Task: estimate the DFT-LDA result for KNaAl2Po3Te (space group C2).
Answer: formation energy per atom -0.60 eV per atom

Q: What does optB86b-vdW give for MgPb2SnTeS3 (space group Pm) (remark: doubtful: it includes the strain energy of another functional's geometry)?
A: The formation energy per atom is -0.73 eV per atom.

Q: What does RPA@r²SCAN give for W2IrRu (space group I4/mmm)?
A: The formation energy per atom is -0.12 eV per atom.

Q: What does DFT (r2SCAN) give for Ca3SeO6 (space group R-3)?
A: The formation energy per atom is -2.35 eV per atom.

Task: estimate the PBEsol+D3 result for Ca2ZnGa (space group Fm-3m).
Answer: formation energy per atom -0.37 eV per atom

Task: estimate the hybrid DFT (HSE06) result for GaAl3N2P2 (space group Cmm2).
Answer: formation energy per atom -0.67 eV per atom

Task: estimate the DFT-LDA result for ordered K0.75Rb0.25Cl (space group Cmmm) (remark: doubtful: it includes the strain energy of another functional's geometry).
Answer: formation energy per atom -2.10 eV per atom

Task: estimate the hybrid DFT (HSE06) result for AlB2-type ZrB2.
Answer: formation energy per atom -1.11 eV per atom
Experiment gives it a formation enthalpy of -322.14 kJ/mol (AlB2 type, 298 K).

Task: estimate the MS1 result for Pb4CGe3 (space group Amm2) (remark: doubtful: it includes the strain energy of another functional's geometry).
Answer: formation energy per atom 0.47 eV per atom

Task: estimate the WC result for MgPd2Sb (space group Fm-3m).
Answer: formation energy per atom -0.61 eV per atom

Q: What does DFT (r2SCAN) give for SnGe5Pb2 (space group Cmm2)?
A: The formation energy per atom is 0.18 eV per atom.

Q: What does DFT (r2SCAN) give for Ba2AgCuAs2 (space group P-6m2)?
A: The formation energy per atom is -0.91 eV per atom.

Q: What does DFT (r2SCAN) give for CaBiO2Cl (space group P21/m)?
A: The formation energy per atom is -2.24 eV per atom.

Task: estimate the DFT-LDA result for ZrTaV10 (space group C2/m) (remark: doubtful: it includes the strain energy of another functional's geometry).
Answer: formation energy per atom 0.11 eV per atom

Task: estimate the DFT (PBEsol) result for RbLiTiF6 (space group P312).
Answer: formation energy per atom -3.28 eV per atom

Q: What does DFT (r2SCAN) give for Ca2VNi2 (space group C2/m)?
A: The formation energy per atom is 0.05 eV per atom.

Task: estimate the PET-OMAD-S (machine-learned potential) result for CdPt2Si2 (space group C2/m).
Answer: formation energy per atom -0.52 eV per atom

Task: estimate the r²SCAN+D3(BJ) result for Al4HfZrN4 (space group P2/m).
Answer: formation energy per atom -1.14 eV per atom

Task: estimate the LAK result for Ta2W2O11 (space group R-3m) (remark: doubtful: it includes the strain energy of another functional's geometry).
Answer: formation energy per atom -2.76 eV per atom

Task: estimate the DFT (r2SCAN) result for MgGeO3 ilmenite.
Answer: formation energy per atom -2.34 eV per atom
Experimentally, MgGeO3 (phase not stated) has a formation enthalpy of -1208.3 kJ/mol, or -2.5046 eV/atom (298 K).

Q: What does vdW-DF-cx give for Ti3Rh (space group Fm-3m) (remark: not the ground state)?
A: The formation energy per atom is -0.36 eV per atom.

Task: estimate the hybrid DFT (HSE06) result for Cu2MnSbS4 (space group I-42m).
Answer: formation energy per atom -0.46 eV per atom

Q: What does AM05 give for HfZrAu4Cu2Zn4 (space group C2/m)?
A: The formation energy per atom is -0.27 eV per atom.

Q: What does PET-OMat-S (machine-learned potential) give for Ti4Ru3Ag (space group Pmmm)?
A: The formation energy per atom is -0.47 eV per atom.

Q: What does hybrid DFT (HSE06) give for ZrRu3Si2 (space group P6/mmm)?
A: The formation energy per atom is -0.70 eV per atom.

Task: estimate the PET-MAD-S 1.6 (machine-learned potential) result for Ga7P2As3Sb2 (space group R3m).
Answer: formation energy per atom -0.36 eV per atom

Task: estimate the DFT (PBEsol) result for TlVTe3 (space group C2221).
Answer: formation energy per atom -0.22 eV per atom

Task: estimate the optB86b-vdW result for WRu2Ni (space group P4/mmm).
Answer: formation energy per atom -0.04 eV per atom

Q: What does DFT (r2SCAN) give for PbZn3Te4 (space group P-43m)?
A: The formation energy per atom is -0.39 eV per atom.

Task: estimate the hybrid DFT (HSE06) result for KCoSe2 (space group R3m).
Answer: formation energy per atom -0.71 eV per atom

Q: What does DFT-LDA give for Au3SnBi2 (space group I4/mmm)?
A: The formation energy per atom is -0.05 eV per atom.

Q: What does AM05 give for Li2RuIn (space group F-43m)?
A: The formation energy per atom is 0.05 eV per atom.